DFT results

Task: estimate the r2SCAN+U result for CdCoF₆ (#148).
Answer: pressure derivative of the band gap -36.1 meV/GPa, computed volumetric deformation potential of the energy gap 1.17 eV, computed logarithmic volume derivative of the minimum direct bandgap 0.99 eV, log-log slope of magnetic moment versus volume 0.18 and bulk modulus B 32.5 GPa

Task: estimate the r2SCAN result for Pr₂Co₇B₃ (#191).
Answer: net non-4f magnetic moment 5.36 μB per formula unit, magnetization μ₀M without 4f moments 0.43 T and percentage spin polarisation at EF without 4f moments -53

Q: What does r2SCAN+rVV10 give for Ca2Ag2USe6 (C2/m)?
A: The computed smallest direct gap is 0.34 eV and the computed band gap in the presence of spin-orbit coupling is 0.21 eV.

Q: What does r2SCAN+rVV10 give for C₁₀H₁₄B₂Cl₄MnN₂O₄ (#2)?
A: The shear modulus of elasticity is 9.0 GPa, the Young's modulus E is 23.8 GPa, the transverse contraction ratio is 0.33, the mass per unit volume is 1.88 g cm⁻³, the bulk modulus B is 18.5 GPa and the A^U is 7.9.

Q: What does r2SCAN give for Y₃HfRu₄ (#123)?
A: The orbital-resolved DOS at EF for Y 4d (eV⁻¹ per Y atom) is 0.39, the orbital-resolved DOS at EF for Hf 5d (eV⁻¹ per Hf atom) is 0.35 and the orbital-resolved DOS at EF for Ru 4d (eV⁻¹ per Ru atom) is 0.41.

Task: estimate the r2SCAN result for Ba₂AgAl₄Ge₃ (#115).
Answer: bare conduction-electron plasma energy Ep 3.50 eV, smallest principal Drude plasma energy ħω_p 1.50 eV, energy of the lowest-lying plasmon 12.39 eV, total solar absorptance of an opaque surface 41 %, T_lum (film thickness 10 nm) 21 % and bandwidth of hyperbolic dispersion 0.00 eV

Q: What does r2SCAN give for VNiZn₂ (#99)?
A: The average Bader charge of V is 0.77 e, the average Bader charge of Ni is -0.57 e and the average Bader charge of Zn is -0.10 e.

Q: What does r2SCAN give for Hf₃Rh₂Pd (#65)?
A: The worst-axis resistivity scaling figure of merit ρ0 × λ is 9.93 ×10⁻¹⁶ Ω m².

Task: estimate the r2SCAN result for KLiN₂H₄S₂O₆ (#4).
Answer: mean atoms-in-molecules (AIM) basin volume for K 20.0 Å³, mean atoms-in-molecules (AIM) basin volume for Li 3.1 Å³, mean atoms-in-molecules (AIM) basin volume for N 15.8 Å³, mean atoms-in-molecules (AIM) basin volume for H 3.2 Å³, mean atoms-in-molecules (AIM) basin volume for S 3.9 Å³ and mean atoms-in-molecules (AIM) basin volume for O 17.9 Å³

Task: estimate the r2SCAN result for Sc₂Mn₃Co (#12).
Answer: magnitude of CQ(Co) 23.8 MHz and highest NQR transition frequency for Co 5.07 MHz

Task: estimate the r2SCAN result for anti-ReO3 Cu₃N.
Answer: conduction-band density-of-states effective mass 0.76 m₀, effective conduction band density of states (300 K) 1.6e+19 per cm³, gap to the next-higher conduction band 3.57 eV, hole effective mass mh* 0.68 m₀, density of states effective mass of holes 2.1 m₀ and effective valence band density of states (300 K) 7.6e+19 per cm³

Q: What does r2SCAN+rVV10 give for Ba₆As₂O (#14)?
A: The volume is 36.6 Å³/atom.